Calculated properties

[hybrid DFT (HSE06)] AuTaNbSb3 (space group #24): N(E) within ~0.4 eV of EF = 0.402 states/eV per atom
[PBEsol+DMFT] SrCoGaO6 (space group #149) (remark: doubtful: the run may have ended in a false, metastable or unconverged electronic or spin state): maximum PM-phase persistent d-shell moment = 1.350 Bohr magnetons, highest instantaneous on-site magnetic moment of the d electrons = 2.089 Bohr magnetons